Calculated properties

We ran SevenNet-0 (machine-learned potential) on V5Ta (P-62m) and found that its formation energy from the elements is 0.1 eV atom⁻¹.
When CTiZr (No. 160) is calculated with SevenNet-l3i5 (machine-learned potential), the formation energy from the elements is -0.7 eV atom⁻¹.
We ran HSE06 on Ge₂HfNiPt₂ (No. 115) (remark: doubtful: it includes the strain energy of another functional's geometry) and found that its formation energy from the elements is -0.5 eV atom⁻¹.
We ran LDA on Ag₃GaSr₄ (No. 25) and found that its formation energy from the elements is -0.4 eV atom⁻¹.
When RbKLiP (P21/m) is calculated with r2SCAN, the formation energy from the elements is -0.5 eV atom⁻¹.
We ran MS2 on Pb₅Sn₃ (No. 123) (remark: doubtful: it includes the strain energy of another functional's geometry) and found that its formation energy from the elements is 0.0 eV atom⁻¹.
We ran RPA@r²SCAN on MnTiV₂ (No. 225) and found that its formation energy from the elements is 0.0 eV atom⁻¹.
When C₄F₆I₂Te (No. 15) is calculated with HSE06+D3(BJ), the formation energy from the elements is -0.8 eV atom⁻¹.
When CCdZr₃ (No. 63) is calculated with PBEsol, the formation energy from the elements is -0.5 eV atom⁻¹.
We ran HSE06 on As₄PbSnZn₂ (No. 40) (remark: doubtful: it includes the strain energy of another functional's geometry) and found that its formation energy from the elements is -0.2 eV atom⁻¹.
When AlFeRh₂ (No. 123) is calculated with PBEsol, the formation energy from the elements is -0.5 eV atom⁻¹.
We ran LAK on AgCa₄N₂Sn (No. 38) (remark: doubtful: it includes the strain energy of another functional's geometry) and found that its formation energy from the elements is -0.7 eV atom⁻¹.
We ran SOGGA on In₃Mn₂Ni (No. 123) and found that its formation energy from the elements is 0.1 eV atom⁻¹.
We ran LDA on AlGaSb₂ (No. 115) (P-4m2 order with 22% unlike pairs) (remark: doubtful: it includes the strain energy of another functional's geometry) and found that its formation energy from the elements is -0.1 eV atom⁻¹.
We ran r2SCAN on stannite Cu₂GeHgS₄ (No. 121) and found that its formation energy from the elements is -0.4 eV atom⁻¹.
We ran SCAN on Cl₆Fr₂GaK (No. 225) and found that its formation energy from the elements is -1.9 eV atom⁻¹.
We ran PET-OMAD-S (machine-learned potential) on CGeSi₈ (No. 160) and found that its formation energy from the elements is 0.2 eV atom⁻¹.
When C16H22Br6F2N2Sn (P-1) is calculated with r²SCAN+rVV10, the formation energy from the elements is -0.4 eV atom⁻¹.
When GeLi₂MnSe₄ (No. 121) is calculated with HSE06, the formation energy from the elements is -0.9 eV atom⁻¹.
When C14H18Ag2Cl4P2 (C2/m) is calculated with r²SCAN+D3(BJ), the formation energy from the elements is -0.1 eV atom⁻¹.
When CrMoNi₂Ti₄ (No. 123) is calculated with SevenNet-l3i5 (machine-learned potential), the formation energy from the elements is -0.3 eV atom⁻¹.
We ran vdW-DF-C09 on Al₂GaInS₂Se₂ (No. 1) (remark: doubtful: it includes the strain energy of another functional's geometry) and found that its formation energy from the elements is -0.7 eV atom⁻¹.
When BaCu₂Sb₂ (No. 129) is calculated with r²SCAN-L (remark: doubtful: it includes the strain energy of another functional's geometry), the formation energy from the elements is -0.5 eV atom⁻¹.
When O₆SrW₂ (No. 162) is calculated with WC (remark: doubtful: it includes the strain energy of another functional's geometry), the formation energy from the elements is -2.3 eV atom⁻¹.
We ran r2SCAN on BaSbY (No. 139) and found that its formation energy from the elements is -1.0 eV atom⁻¹.
We ran LDA on LaMnPb₂Ti (No. 119) (remark: not the ground state; doubtful) and found that its formation energy from the elements is 0.0 eV atom⁻¹.
We ran r2SCAN on MoO₅Sr₂ (No. 107) and found that its formation energy from the elements is -2.7 eV atom⁻¹.
We ran MACE-MPA-0 (machine-learned potential) on AgH₆MnNa (No. 216) and found that its formation energy from the elements is 0.1 eV atom⁻¹.
We ran r²SCAN+rVV10 on Hf₂Se₃Te₃Ti (No. 156) (remark: doubtful: it includes the strain energy of another functional's geometry) and found that its formation energy from the elements is -1.2 eV atom⁻¹.
When Cs4NaLiB2P4 (Cm) is calculated with r²SCAN+rVV10, the formation energy from the elements is -0.6 eV atom⁻¹.
We ran PBEsol on NbAlCo (P63/mmc) and found that its formation energy from the elements is -0.3 eV atom⁻¹.
When BrCl₅Cs₂Sn (No. 107) is calculated with r2SCAN, the formation energy from the elements is -1.7 eV atom⁻¹.